{"compound": "Ge3S2Te4", "space_group": "P3m1", "system": "pressure: 4 GPa", "method": "GGA-PBEsol", "near-Fermi-level density of states (DOS, window half-width ≈ 0.2 eV) [states/eV per atom]": 0.580}
{"compound": "Al5NiCo2", "space_group": "I4mm", "system": "uniaxially strained by -2.4% along [100]", "method": "GGA-PBEsol", "near-Fermi-level density of states (DOS, window half-width ≈ 0.2 eV) [states/eV per atom]": 0.560, "energy difference ΔE with respect to the unstrained lattice [meV atom⁻¹]": 2.210, "σ (uniaxial, tension positive) [GPa]": -2.247}
{"compound": "FePdO2", "space_group": "R-3m", "system": "with the lattice vectors of PdCoO2", "method": "GGA-PBEsol", "near-Fermi-level density of states (DOS, window half-width ≈ 0.2 eV) [states/eV per atom]": 0.938, "Fermi-surface average of vF [10⁵ m/s]": 1.620, "spin polarisation of the electronic states near the Fermi level [%]": -84.56, "maximum site-projected spin moment [μ_B]": 1.019}
{"compound": "Al3Cu2IrHf3", "space_group": "P-62m", "system": "pressure: 12 GPa", "method": "GGA-PBEsol", "near-Fermi-level density of states (DOS, window half-width ≈ 0.2 eV) [states/eV per atom]": 0.660}
{"compound": "UCo4Sn", "space_group": "F-43m", "system": "+1% uniaxial strain along [111]", "method": "GGA-PBEsol", "near-Fermi-level density of states (DOS, window half-width ≈ 0.2 eV) [states/eV per atom]": 1.256, "energy difference ΔE with respect to the unstrained lattice [meV atom⁻¹]": 0.840, "σ (uniaxial, tension positive) [GPa]": 1.983}
{"compound": "Hf2TlC", "space_group": "P63/mmc", "system": "+1.5% uniaxial strain along [0001]", "method": "DFT-LDA", "near-Fermi-level density of states (DOS, window half-width ≈ 0.2 eV) [states/eV per atom]": 0.249}
{"compound": "Pd2Co", "space_group": "Immm", "method": "WC", "near-Fermi-level density of states (DOS, window half-width ≈ 0.2 eV) [states/eV per atom]": 0.939, "Fermi-surface average of vF [10⁵ m/s]": 3.318, "spin polarisation of the electronic states near the Fermi level [%]": -70.97, "maximum site-projected spin moment [μ_B]": 2.049}
{"compound": "bcc Fe", "space_group": "Im-3m", "system": "+3% biaxial strain in the (110) plane, other dimensions held", "measured": "unstrained Fe (α, Im-3m): ordered moment 2.175 μB (for Fe, 300 K, spin moment)", "method": "OFR2", "near-Fermi-level density of states (DOS, window half-width ≈ 0.2 eV) [states/eV per atom]": 0.986, "Fermi-surface average of vF [10⁵ m/s]": 3.765, "spin polarisation of the electronic states near the Fermi level [%]": 34.18, "maximum site-projected spin moment [μ_B]": 2.279, "energy difference ΔE with respect to the unstrained lattice [meV atom⁻¹]": 23.93, "direction-averaged in-plane stress σip (positive for tension) [GPa]": 12.07}
{"compound": "Ti2MnIn", "space_group": "P4/mmm", "system": "at 2 GPa", "method": "DFT-LDA", "near-Fermi-level density of states (DOS, window half-width ≈ 0.2 eV) [states/eV per atom]": 0.466, "Fermi-surface average of vF [10⁵ m/s]": 2.581}
{"compound": "RaCrS2", "space_group": "P4/nmm", "system": "+1.5% biaxial strain in the (001) plane", "method": "r²SCAN", "near-Fermi-level density of states (DOS, window half-width ≈ 0.2 eV) [states/eV per atom]": 0.202, "spin polarisation of the electronic states near the Fermi level [%]": 100, "maximum site-projected spin moment [μ_B]": 3.534, "orbital magnetic moment μL of the most magnetic species [μ_B]": -0.022, "energy difference ΔE with respect to the unstrained lattice [meV atom⁻¹]": 5.284, "direction-averaged in-plane stress σip (positive for tension) [GPa]": 2.115}
{"compound": "rock-salt GaTe", "system": "pressure: 4 GPa", "method": "SCAN", "near-Fermi-level density of states (DOS, window half-width ≈ 0.2 eV) [states/eV per atom]": 0.340, "Fermi-surface average of vF [10⁵ m/s]": 13.24}
{"compound": "Hf3S4SeTe", "space_group": "P3m1", "system": "biaxially strained by -0.8% in the (0001) plane", "method": "LAK", "near-Fermi-level density of states (DOS, window half-width ≈ 0.2 eV) [states/eV per atom]": 0.185}
{"compound": "PdIr", "space_group": "I41/amd", "system": "with the lattice vectors of IrNi", "method": "DFT-LDA", "near-Fermi-level density of states (DOS, window half-width ≈ 0.2 eV) [states/eV per atom]": 0.839, "Fermi-surface average of vF [10⁵ m/s]": 5.132}
{"compound": "InAuNi2", "space_group": "P4/mmm", "method": "DFT-LDA", "near-Fermi-level density of states (DOS, window half-width ≈ 0.2 eV) [states/eV per atom]": 0.321, "Fermi-surface average of vF [10⁵ m/s]": 3.906}
{"compound": "Ga2NiRh3", "space_group": "P-3m1", "method": "BEEF-vdW", "near-Fermi-level density of states (DOS, window half-width ≈ 0.2 eV) [states/eV per atom]": 0.805, "spin polarisation of the electronic states near the Fermi level [%]": -48.11, "maximum site-projected spin moment [μ_B]": 0.708}
{"compound": "TaCu5", "space_group": "P-62m", "system": "+3% uniaxial strain along [0001]", "method": "TPSS", "near-Fermi-level density of states (DOS, window half-width ≈ 0.2 eV) [states/eV per atom]": 0.393}
{"compound": "SbAl4PAs4", "space_group": "R3m", "method": "vdW-DF3-opt2", "near-Fermi-level density of states (DOS, window half-width ≈ 0.2 eV) [states/eV per atom]": 0.344}
{"compound": "Y3GeN", "space_group": "Pm-3m", "method": "DFT-LDA", "near-Fermi-level density of states (DOS, window half-width ≈ 0.2 eV) [states/eV per atom]": 0.556}
{"compound": "PtLaO4", "space_group": "P-1", "method": "optB88-vdW", "near-Fermi-level density of states (DOS, window half-width ≈ 0.2 eV) [states/eV per atom]": 0.553}
{"compound": "Al6Ni2CaSr", "space_group": "Amm2", "system": "with the lattice vectors of SrCaPt2Al6", "method": "HSE", "near-Fermi-level density of states (DOS, window half-width ≈ 0.2 eV) [states/eV per atom]": 0.394}
{"compound": "AlPdNi2", "space_group": "P4/mmm", "system": "with the lattice vectors of PdPt2Al", "method": "OFR2", "near-Fermi-level density of states (DOS, window half-width ≈ 0.2 eV) [states/eV per atom]": 0.840, "Fermi-surface average of vF [10⁵ m/s]": 2.554, "spin polarisation of the electronic states near the Fermi level [%]": -66.80, "maximum site-projected spin moment [μ_B]": 0.409}
{"compound": "ZrVCu2Pb4", "space_group": "P4mm", "method": "HSE12s", "near-Fermi-level density of states (DOS, window half-width ≈ 0.2 eV) [states/eV per atom]": 0.399, "spin polarisation of the electronic states near the Fermi level [%]": 13.63, "maximum site-projected spin moment [μ_B]": 3.154}
{"compound": "NbTaGe", "space_group": "I4/mmm", "method": "r2SCAN-L", "near-Fermi-level density of states (DOS, window half-width ≈ 0.2 eV) [states/eV per atom]": 0.545}
{"compound": "RuCuAl4", "space_group": "C2/m", "method": "revTPSS", "near-Fermi-level density of states (DOS, window half-width ≈ 0.2 eV) [states/eV per atom]": 0.218}